Calculated properties

We ran r²SCAN+rVV10 on a Pca2_1 ZrO$_2$ (100) slab in vacuum (6 cation layers) (c as the polar axis, biaxial strain of -1.5%, no adsorbates) (remark: not checked against measurements; the k-mesh can miss a band edge) and found that its average bulk-based EA of the two surfaces is 3.50 eV.